Calculated properties

compound; symmetry; case; method; theoretical band gap [eV]
RbO2Cl; Cmcm, no. 63; using the KO2Cl cell parameters; r2SCANh; 3.6
Cd3MgSeTe3; P3m1, no. 156; -; LDA; 0.4
Zr3HfC; Pm-3m, no. 221; using the HfZr3O cell parameters; LDA; 0.0
SrIrGe2; R-3m; +0.75% biaxial strain in the (0001) plane; HSE12s; 0.0